Compound; Symmetry; Case; Theory; Remark; Result
copper; Fm-3m, no. 225; free-standing 3.1 nm thick (111) film, 15 atomic layers, 300 K, current along [10-1]; r²SCAN; not checked against measurements; "ballistic conductance per width 46.6 G₀/nm; ballistic conductance per cross-sectional area 1.17 ×10¹⁵ S/m²; ratio to the bulk's ballistic conductance per area 0.993; ratio to the bulk's conductivity (at the same constant relaxation time) 0.935"
TiN; Fm-3m; free-standing 0.21 nm thick (100) film, 1 atomic layer, 300 K, current along [001]; r²SCAN; "not checked against measurements; magnetic here, unlike the bulk, perhaps spuriously; another spin state competes"; "ballistic conductance per width 1.08 G₀/nm; ballistic conductance per cross-sectional area 0.395 ×10¹⁵ S/m²; ratio to the bulk's ballistic conductance per area 0.351; ratio to the bulk's conductivity (at the same constant relaxation time) 0.238; share of the ballistic conductance in the majority spin channel 75 %"
tungsten; Im-3m, no. 229; free-standing 0.67 nm thick (110) film, 3 atomic layers, with 7 F atoms/nm² adsorbed in an ordered layer on the top face, 300 K, current along [001]; RPBE on rescaled r2SCAN geometries; not checked against measurements; "ballistic conductance per width (Fermi level shifted by -0.2 eV) 11.0 G₀/nm; ballistic conductance per width (Fermi level shifted by -0.1 eV) 9.29 G₀/nm; ballistic conductance per width (Fermi level shifted by +0.1 eV) 8.44 G₀/nm; ballistic conductance per width (Fermi level shifted by +0.2 eV) 9.18 G₀/nm"
niobium disilicide; P6_222, no. 180; free-standing 0.22 nm thick (0001) film, 1 atomic layer, 300 K, current along [10-10]; r²SCAN; "not checked against measurements; magnetic here, unlike the bulk, perhaps spuriously; another spin state competes"; "ballistic conductance per width (Fermi level shifted by -0.2 eV) 4.39 G₀/nm; ballistic conductance per width (Fermi level shifted by -0.1 eV) 4.69 G₀/nm; ballistic conductance per width (Fermi level shifted by +0.1 eV) 5.12 G₀/nm; ballistic conductance per width (Fermi level shifted by +0.2 eV) 5.43 G₀/nm"
molybdenum phosphide; P-6m2, no. 187; free-standing 3.98 nm thick (0001) film, 25 atomic layers, both faces Mo-terminated, 300 K, current along [11-20]; PBEsol on rescaled r2SCAN geometries; not checked against measurements; "ballistic conductance per width 31.0 G₀/nm; ballistic conductance per cross-sectional area 0.609 ×10¹⁵ S/m²; ratio to the bulk's ballistic conductance per area 0.969; ratio to the bulk's conductivity (at the same constant relaxation time) 0.740"
molybdenum; Im-3m, no. 229; free-standing 0.89 nm thick (110) film, 4 atomic layers, 300 K, current along [001]; RPBE on rescaled r2SCAN geometries; not checked against measurements; "ballistic conductance per width (Fermi level shifted by -0.2 eV) 17.9 G₀/nm; ballistic conductance per width (Fermi level shifted by -0.1 eV) 19.1 G₀/nm; ballistic conductance per width (Fermi level shifted by +0.1 eV) 21.0 G₀/nm; ballistic conductance per width (Fermi level shifted by +0.2 eV) 21.8 G₀/nm"
nickel disilicide; Fm-3m, no. 225; free-standing 1.24 nm thick (111) film, 12 atomic layers, both faces Si-terminated and cut 0.78 Å above the next Ni layer, with 8 O atoms/nm² adsorbed in an ordered layer on the top face, 300 K, current along [10-1]; PBEsol on rescaled r2SCAN geometries; not checked against measurements; "ballistic conductance per width (Fermi level shifted by -0.2 eV) 4.83 G₀/nm; ballistic conductance per width (Fermi level shifted by -0.1 eV) 5.98 G₀/nm; ballistic conductance per width (Fermi level shifted by +0.1 eV) 7.36 G₀/nm; ballistic conductance per width (Fermi level shifted by +0.2 eV) 7.11 G₀/nm"
molybdenum disilicide; I4/mmm, no. 139; free-standing 1.17 nm thick (001) film, 9 atomic layers, both faces Si-terminated and cut 1.29 Å above the next Mo layer, with 9.7 H atoms/nm² adsorbed in an ordered layer on the top face, 300 K, current along [110]; PBEsol on rescaled r2SCAN geometries; not checked against measurements; "ballistic conductance per width 6.00 G₀/nm; ballistic conductance per cross-sectional area 0.398 ×10¹⁵ S/m²; ratio to the bulk's ballistic conductance per area 3.27; ratio to the bulk's conductivity (at the same constant relaxation time) 2.04; ratio to the clean film's ballistic conductance (along the same crystal direction) 1.53"
aluminum; Fm-3m, no. 225; free-standing 1.83 nm thick (110) film, 13 atomic layers, 300 K, current along [1-10]; r²SCAN; not checked against measurements; "ballistic conductance per width 31.1 G₀/nm; ballistic conductance per cross-sectional area 1.31 ×10¹⁵ S/m²; ratio to the bulk's ballistic conductance per area 0.956; ratio to the bulk's conductivity (at the same constant relaxation time) 0.827"
cobalt disilicide; Fm-3m, no. 225; free-standing 3.01 nm thick (110) film, 16 atomic layers, 300 K, current along [001]; r²SCAN; not checked against measurements; "ballistic conductance per width 21.5 G₀/nm; ballistic conductance per cross-sectional area 0.555 ×10¹⁵ S/m²; ratio to the bulk's ballistic conductance per area 0.701; ratio to the bulk's conductivity (at the same constant relaxation time) 0.478"
iridium; Fm-3m, no. 225; free-standing 1.09 nm thick (110) film, 8 atomic layers, 300 K, current along [1-10]; PBEsol on rescaled r2SCAN geometries; "not checked against measurements; a lower magnetic state may have been missed; functionals differ widely on its moments"; "ballistic conductance per width (Fermi level shifted by -0.2 eV) 18.9 G₀/nm; ballistic conductance per width (Fermi level shifted by -0.1 eV) 20.1 G₀/nm; ballistic conductance per width (Fermi level shifted by +0.1 eV) 23.3 G₀/nm; ballistic conductance per width (Fermi level shifted by +0.2 eV) 24.8 G₀/nm"
nickel monoaluminide; Pm-3m, no. 221; free-standing 0.61 nm thick (110) film, 3 atomic layers, with 8.6 H atoms/nm² adsorbed in an ordered layer on the top face, 300 K, current along [001]; RPBE on rescaled r2SCAN geometries; not checked against measurements; "ballistic conductance per width (Fermi level shifted by -0.2 eV) 7.99 G₀/nm; ballistic conductance per width (Fermi level shifted by -0.1 eV) 8.09 G₀/nm; ballistic conductance per width (Fermi level shifted by +0.1 eV) 6.99 G₀/nm; ballistic conductance per width (Fermi level shifted by +0.2 eV) 6.41 G₀/nm"
TiSi; Pnma; free-standing 0.91 nm thick (010) film, 5 atomic layers, 300 K, current along [100]; r²SCAN; "not checked against measurements; very sensitive to the Fermi level"; "ballistic conductance per width 1.65 G₀/nm; ballistic conductance per cross-sectional area 0.141 ×10¹⁵ S/m²; ratio to the bulk's ballistic conductance per area 0.590; ratio to the bulk's conductivity (at the same constant relaxation time) 0.281"
tantalum arsenide; I4_1md, no. 109; free-standing 0.52 nm thick (100) film, 3 atomic layers, 300 K, current along [010]; PBEsol on rescaled r2SCAN geometries; not checked against measurements; "ballistic conductance per width (Fermi level shifted by -0.2 eV) 3.70 G₀/nm; ballistic conductance per width (Fermi level shifted by -0.1 eV) 4.22 G₀/nm; ballistic conductance per width (Fermi level shifted by +0.1 eV) 3.00 G₀/nm; ballistic conductance per width (Fermi level shifted by +0.2 eV) 2.07 G₀/nm"
NbP; I41md; free-standing 0.44 nm thick (112) film, 4 atomic layers, unlike faces with the top one Nb-terminated, 300 K, current along [11-1]; PBEsol on rescaled r2SCAN geometries; "not checked against measurements; very sensitive to the Fermi level"; "ballistic conductance per width 0.364 G₀/nm; ballistic conductance per cross-sectional area 0.0650 ×10¹⁵ S/m²; ratio to the bulk's ballistic conductance per area 1.69; ratio to the bulk's conductivity (at the same constant relaxation time) 1.11"
IrAl; Pm-3m, no. 221; free-standing 0.64 nm thick (110) film, 3 atomic layers, with 7.9 N atoms/nm² adsorbed in an ordered layer on the top face, 300 K, current along [1-10]; r²SCAN; "not checked against measurements; the adsorbed layer is unstable against desorbing as molecules"; "ballistic conductance per width 5.61 G₀/nm; ballistic conductance per cross-sectional area 0.685 ×10¹⁵ S/m²; ratio to the bulk's ballistic conductance per area 2.24; ratio to the bulk's conductivity (at the same constant relaxation time) 1.27; ratio to the clean film's ballistic conductance (along the same crystal direction) 0.809"
tantalum mononitride; P-6m2, no. 187; free-standing 1.76 nm thick (11-20) film, 12 atomic layers, 300 K, current along [1-100]; PBEsol on rescaled r2SCAN geometries; not checked against measurements; "ballistic conductance per width 3.41 G₀/nm; ballistic conductance per cross-sectional area 0.151 ×10¹⁵ S/m²; ratio to the bulk's ballistic conductance per area 3.25; ratio to the bulk's conductivity (at the same constant relaxation time) 1.85; share of the ballistic conductance in the majority spin channel 66 %"
NbAs; I41md; free-standing 0.59 nm thick (001) film, 4 atomic layers, unlike faces with the top one Nb-terminated, with 8.3 H atoms/nm² adsorbed in an ordered layer on the top face, 300 K, current along the more conductive in-plane <100> axis; PBEsol on rescaled r2SCAN geometries; "not checked against measurements; functionals differ widely on its moments"; "ballistic conductance per width 4.91 G₀/nm; ballistic conductance per cross-sectional area 0.651 ×10¹⁵ S/m²; ratio to the bulk's ballistic conductance per area 12.0; ratio to the bulk's conductivity (at the same constant relaxation time) 7.01; ratio to the clean film's ballistic conductance (along the same crystal direction) 1.23"
rhodium metal; Fm-3m, no. 225; free-standing 1.76 nm thick (111) film, 8 atomic layers, with 8 H atoms/nm² adsorbed in an ordered layer on the top face, 300 K, current along [10-1]; PBEsol on rescaled r2SCAN geometries; "not checked against measurements; functionals differ widely on its moments"; "ballistic conductance per width (Fermi level shifted by -0.2 eV) 39.6 G₀/nm; ballistic conductance per width (Fermi level shifted by -0.1 eV) 38.2 G₀/nm; ballistic conductance per width (Fermi level shifted by +0.1 eV) 39.0 G₀/nm; ballistic conductance per width (Fermi level shifted by +0.2 eV) 38.0 G₀/nm"
CoAl; Pm-3m; free-standing 1.2 nm thick (110) film, 6 atomic layers, with 8.9 N atoms/nm² adsorbed in an ordered layer on the top face, 300 K, current along [001]; RPBE on rescaled PBEsol geometries; not checked against measurements; "ballistic conductance per width 7.41 G₀/nm; ballistic conductance per cross-sectional area 0.471 ×10¹⁵ S/m²; ratio to the bulk's ballistic conductance per area 1.01; ratio to the bulk's conductivity (at the same constant relaxation time) 0.637; ratio to the clean film's ballistic conductance (along the same crystal direction) 0.726"
TiSi2; Fddd; free-standing 1.07 nm thick (001) film, with a the shortest axis and c the longest, 5 atomic layers, with 5.1 H atoms/nm² adsorbed in an ordered layer on the top face, 300 K, current along [100]; r²SCAN; not checked against measurements; "ballistic conductance per width 5.54 G₀/nm; ballistic conductance per cross-sectional area 0.403 ×10¹⁵ S/m²; ratio to the bulk's ballistic conductance per area 0.602; ratio to the bulk's conductivity (at the same constant relaxation time) 0.394"
RuSi; Pm-3m; free-standing 1.9 nm thick (100) film, 13 atomic layers, both faces Si-terminated, 300 K, current along [010]; PBEsol + non-self-consistent spin-orbit coupling on rescaled r2SCAN geometries; not checked against measurements; "ballistic conductance per width (Fermi level shifted by -0.2 eV) 14.1 G₀/nm; ballistic conductance per width (Fermi level shifted by -0.1 eV) 16.0 G₀/nm; ballistic conductance per width (Fermi level shifted by +0.1 eV) 14.4 G₀/nm; ballistic conductance per width (Fermi level shifted by +0.2 eV) 12.7 G₀/nm"
platinum; Fm-3m, no. 225; free-standing 0.39 nm thick (100) film, 2 atomic layers, 300 K, current along [011]; PBEsol; not checked against measurements; "ballistic conductance per width (Fermi level shifted by -0.2 eV) 6.04 G₀/nm; ballistic conductance per width (Fermi level shifted by -0.1 eV) 6.76 G₀/nm; ballistic conductance per width (Fermi level shifted by +0.1 eV) 9.13 G₀/nm; ballistic conductance per width (Fermi level shifted by +0.2 eV) 8.79 G₀/nm"
titanium trialuminide; I4/mmm, no. 139; free-standing 0.64 nm thick (001) film, D022 structure, 3 atomic layers, both faces Al-terminated, 300 K, current along [010]; PBEsol on rescaled r2SCAN geometries; not checked against measurements; "ballistic conductance per width (Fermi level shifted by -0.2 eV) 3.10 G₀/nm; ballistic conductance per width (Fermi level shifted by -0.1 eV) 3.73 G₀/nm; ballistic conductance per width (Fermi level shifted by +0.1 eV) 5.90 G₀/nm; ballistic conductance per width (Fermi level shifted by +0.2 eV) 5.86 G₀/nm"
PtAl; P2_13, no. 198; free-standing 0.24 nm thick (100) film, 2 atomic layers, both faces Al/Pt-terminated and cut 0.92 Å above the next Al/Pt layer, 300 K, current along the less conductive in-plane <100> axis; PBEsol on rescaled r2SCAN geometries; not checked against measurements; "ballistic conductance per width (Fermi level shifted by -0.2 eV) 3.99 G₀/nm; ballistic conductance per width (Fermi level shifted by -0.1 eV) 4.06 G₀/nm; ballistic conductance per width (Fermi level shifted by +0.1 eV) 4.18 G₀/nm; ballistic conductance per width (Fermi level shifted by +0.2 eV) 4.22 G₀/nm"
copper dialuminide; I4/mcm, no. 140; free-standing 0.8 nm thick (100) film, 8 atomic layers, both faces Al-terminated and cut 1.09 Å above the next Al layer, with 3.5 F atoms/nm² adsorbed in an ordered layer on the top face, 300 K, current along [001]; RPBE on rescaled r2SCAN geometries; not checked against measurements; "ballistic conductance per width (Fermi level shifted by -0.2 eV) 7.83 G₀/nm; ballistic conductance per width (Fermi level shifted by -0.1 eV) 7.97 G₀/nm; ballistic conductance per width (Fermi level shifted by +0.1 eV) 7.46 G₀/nm; ballistic conductance per width (Fermi level shifted by +0.2 eV) 7.40 G₀/nm"
WSi2; I4/mmm; free-standing 1.19 nm thick (101) film, 12 atomic layers, both faces Si-terminated and cut 0.99 Å above the next W layer, 300 K, current along [1-1-1]; PBEsol on rescaled r2SCAN geometries; not checked against measurements; "ballistic conductance per width (Fermi level shifted by -0.2 eV) 7.62 G₀/nm; ballistic conductance per width (Fermi level shifted by -0.1 eV) 6.91 G₀/nm; ballistic conductance per width (Fermi level shifted by +0.1 eV) 5.77 G₀/nm; ballistic conductance per width (Fermi level shifted by +0.2 eV) 4.92 G₀/nm"
osmium; P6_3/mmc, no. 194; free-standing 4.1 nm thick (0001) film, 19 atomic layers, 300 K, current along [1-100]; RPBE on rescaled r2SCAN geometries; "not checked against measurements; a lower magnetic state may have been missed"; "ballistic conductance per width 62.2 G₀/nm; ballistic conductance per cross-sectional area 1.16 ×10¹⁵ S/m²; ratio to the bulk's ballistic conductance per area 1.04; ratio to the bulk's conductivity (at the same constant relaxation time) 0.967"
CoSi; P213; free-standing 2.41 nm thick (100) film, 44 atomic layers, both faces Co/Si-terminated and cut 0.87 Å above the next Co/Si layer, 300 K, current along the less conductive in-plane <100> axis; PBEsol on rescaled r2SCAN geometries; "not checked against measurements; functionals differ widely on its moments"; "ballistic conductance per width 5.50 G₀/nm; ballistic conductance per cross-sectional area 0.177 ×10¹⁵ S/m²; ratio to the bulk's ballistic conductance per area 2.34; ratio to the bulk's conductivity (at the same constant relaxation time) 1.93"
platinum silicide; Pnma, no. 62; free-standing 0.84 nm thick (100) film, 12 atomic layers, both faces Si-terminated and cut 0.96 Å above the next Pt layer, 300 K, current along [001]; PBEsol + non-self-consistent spin-orbit coupling on rescaled r2SCAN geometries; not checked against measurements; "ballistic conductance per width 3.59 G₀/nm; ballistic conductance per cross-sectional area 0.332 ×10¹⁵ S/m²; ratio to the bulk's ballistic conductance per area 0.852; ratio to the bulk's conductivity (at the same constant relaxation time) 0.517"
tantalum metal; Im-3m, no. 229; free-standing 1.16 nm thick (100) film, 7 atomic layers, 300 K, current along [011]; RPBE on rescaled r2SCAN geometries; not checked against measurements; "ballistic conductance per width 14.8 G₀/nm; ballistic conductance per cross-sectional area 0.984 ×10¹⁵ S/m²; ratio to the bulk's ballistic conductance per area 0.584; ratio to the bulk's conductivity (at the same constant relaxation time) 0.466"
ruthenium aluminide; Pm-3m, no. 221; free-standing 1.48 nm thick (110) film, 7 atomic layers, 300 K, current along [001]; PBEsol on rescaled r2SCAN geometries; "not checked against measurements; functionals differ widely on its moments"; "ballistic conductance per width 21.5 G₀/nm; ballistic conductance per cross-sectional area 1.13 ×10¹⁵ S/m²; ratio to the bulk's ballistic conductance per area 0.882; ratio to the bulk's conductivity (at the same constant relaxation time) 0.718"